Computed values

Task: estimate the r²SCAN result for the (010) surface of LaMg5Ir2 (space group Immm) (ending in 2 Mg over LaMgIr2).
Answer: outward displacement of the outermost Mg atoms relative to the slab centre 0.00 Å

Q: What does r2SCAN+rVV10 give for the (110) surface of C2H6N4O4PRb (space group Fdd2) (ending in H over O (out of O2H2), N, C (out of CH), H, H (out of CH), H, ON, OH2 (out of O2H2), 2 N and O)?
A: The outward displacement of the outermost H atoms relative to the slab centre is 0.08 Å.

Q: What does r²SCAN give for the Ca6Ga2O (10-1) surface (space group P21/c) (terminated by Ca over Ca and Ca)?
A: The outward displacement of the outermost Ca atoms relative to the slab centre is -0.03 Å.

Q: What does r²SCAN give for the (010) surface of Mn3Si (trimanganese silicide) (space group Pmmn) (terminated by a half layer of MnSi over 2 Mn)?
A: The outward displacement of the outermost Si atoms relative to the slab centre is -0.01 Å and the outward displacement of the outermost Mn atoms relative to the slab centre is 0.14 Å.

Task: estimate the r²SCAN result for the (001) surface of Ni2Pt (space group C2/m) (ending in half a plane of Ni over Pt).
Answer: outward displacement of the outermost Ni atoms relative to the slab centre -0.32 Å

Q: What does r²SCAN give for the Ni2In3 (10-10) surface (space group P-3m1) (terminated by a half layer of In over NiIn)?
A: The outward displacement of the outermost In atoms relative to the slab centre is -0.03 Å.

Task: estimate the r²SCAN result for the Mg3Cu2Zn2P4 (0001) surface (space group P-3m1) (terminated by Zn over P).
Answer: outward displacement of the outermost Zn atoms relative to the slab centre -0.27 Å

Q: What does r²SCAN give for the BaSn5 (0001) surface (space group P6/mmm) (terminated by a half layer of Ba over 2 Sn)?
A: The outward displacement of the outermost Ba atoms relative to the slab centre is -0.41 Å.

Q: What does r2SCAN+U give for the (11-20) surface of NiSnO3 (nickel(II) stannate) (space group R3c) (terminated by O over 2 O)?
A: The outward displacement of the outermost O atoms relative to the slab centre is -0.04 Å.

Q: What does r²SCAN give for the Mg2HgCdS4 (102) surface (space group I-42m) (terminated by Mg2HgCdS4 over Mg2HgCdS4)?
A: The outward displacement of the outermost S atoms relative to the slab centre is 0.13 Å, the outward displacement of the outermost Mg atoms relative to the slab centre is -0.43 Å, the outward displacement of the outermost Cd atoms relative to the slab centre is -0.42 Å and the outward displacement of the outermost Hg atoms relative to the slab centre is -0.44 Å.

Q: What does r²SCAN give for the Hf3Cu4Si4 (100) surface (space group Immm) (terminated by Hf3Cu4Si4 over Hf3Cu4Si4)?
A: The outward displacement of the outermost Cu atoms relative to the slab centre is -0.02 Å and the outward displacement of the outermost Si atoms relative to the slab centre is 0.12 Å.

Q: What does r²SCAN give for the ilmenite-type magnesium metastannate (01-12) surface (space group R-3) (terminated by 2 O over MgSn)?
A: The outward displacement of the outermost O atoms relative to the slab centre is -0.03 Å.

Task: estimate the r²SCAN result for the La2Rh3Ir (10-11) surface (space group R-3m) (terminated by a half layer of Rh over La).
Answer: outward displacement of the outermost Rh atoms relative to the slab centre -0.12 Å

Task: estimate the r2SCAN+rVV10 result for the (010) surface of AgZnGaTe3 (space group Cm) (ending in AgZnGaTe3 over AgZnGaTe3).
Answer: outward displacement of the outermost Ag atoms relative to the slab centre -0.59 Å, outward displacement of the outermost Zn atoms relative to the slab centre -0.61 Å and outward displacement of the outermost Ga atoms relative to the slab centre -0.59 Å

Q: What does r²SCAN give for the (01-12) surface of Sc2RuZn3 (space group R-3m) (ending in half a plane of Zn over Sc)?
A: The outward displacement of the outermost Zn atoms relative to the slab centre is -0.15 Å.

Q: What does r²SCAN give for the MgCo2B2 (103) surface (space group I4/mmm) (terminated by Co over B)?
A: The outward displacement of the outermost Co atoms relative to the slab centre is -0.04 Å.

Q: What does r²SCAN give for the Ti3AlN (130) surface (space group Cmcm) (terminated by Al over 3 Ti)?
A: The outward displacement of the outermost Al atoms relative to the slab centre is -0.01 Å.

Q: What does r2SCAN+rVV10 give for the orthorhombic TNSe (021) surface (terminated by Se over Se, Ta, Ni and Se)?
A: The outward displacement of the outermost Se atoms relative to the slab centre is -0.20 Å.

Q: What does r²SCAN give for the Zr5AlSn3 (10-10) surface (space group P63/mcm) (terminated by Sn over Zr)?
A: The outward displacement of the outermost Sn atoms relative to the slab centre is 0.01 Å.

Task: estimate the r2SCAN+U result for the Ba3MnSb2O9 (110) surface (space group C2/c) (terminated by a half layer of Ba2Mn2 over O).
Answer: outward displacement of the outermost Ba atoms relative to the slab centre -0.11 Å and outward displacement of the outermost Mn atoms relative to the slab centre -0.45 Å

Q: What does r2SCAN+rVV10 give for the (110) surface of Cd4Te3S (space group Pmn21) (ending in Te over Cd and Te)?
A: The outward displacement of the outermost Te atoms relative to the slab centre is 0.14 Å.

Q: What does r²SCAN give for the (010) surface of Y6MgIn5 (space group Cmmm) (ending in Y2In over In)?
A: The outward displacement of the outermost In atoms relative to the slab centre is 0.14 Å and the outward displacement of the outermost Y atoms relative to the slab centre is 0.05 Å.

Q: What does r²SCAN give for the (0001) surface of BiRu2O6 (space group P-31m) (ending in half a plane of Bi over 3 O)?
A: The outward displacement of the outermost Bi atoms relative to the slab centre is -0.36 Å.

Task: estimate the r²SCAN result for the ZrMn6Sn6 (10-11) surface (space group P6/mmm) (terminated by 2 Sn over 3 Mn).
Answer: outward displacement of the outermost Sn atoms relative to the slab centre 0.03 Å